At the r2SCAN level, NaMg2F5 (Cmcm) shows a bulk modulus B of 70 GPa.
At the r2SCAN+U level, γ-CuMoO₄ shows a bulk modulus B of 96 GPa. Experimentally, CuMoO4 (γ, P-1) has a bulk modulus of 68 GPa (third-order Birch-Murnaghan fit, B' = 3.1, high-pressure powder XRD).
At the r2SCAN level, InTeS2 (R-3m) shows a bulk modulus B of 62 GPa.
At the r2SCAN level, Ba₆RhPt₂ (Pnnm, no. 58) shows a bulk modulus B of 21 GPa.
At the r2SCAN+U level, BaSrCu₂O₄ (P4/mmm, no. 123) shows a bulk modulus B of 117 GPa.
According to r2SCAN, V₆Mo₅Rh (Immm, no. 71) has a bulk modulus B of 241 GPa.
At the r2SCAN level, antifluorite K₂S shows a bulk modulus B of 20 GPa.
At the r2SCAN level, NiPd6Ga2 (Fmmm) shows a bulk modulus B of 169 GPa.
At the r2SCAN level, CsNdCdTe₃ (Cmcm, no. 63) shows a bulk modulus B of 18 GPa.
At the r2SCAN+rVV10 level, Sc₅Sb₃Te₂ (Immm, no. 71) shows a bulk modulus B of 70 GPa.
At the r2SCAN level, C14 TiCr₂ shows a bulk modulus B of 211 GPa. Measurements on it find a bulk modulus of 159 GPa (C14).
At the r2SCAN level, MgCoNi (Amm2, no. 38) shows a bulk modulus B of 128 GPa.
According to r2SCAN+rVV10, SnV₄O₁₂ (C2, no. 5) has a bulk modulus B of 45 GPa.
According to r2SCAN, ZrCoGe (Pnma) has a bulk modulus B of 149 GPa.
At the r2SCAN level, CsCl-type LiHg (Pm-3m, no. 221) shows a bulk modulus B of 36 GPa.
At the r2SCAN+rVV10 level, CuNiS₂ (Cmc2₁, no. 36) shows a bulk modulus B of 92 GPa.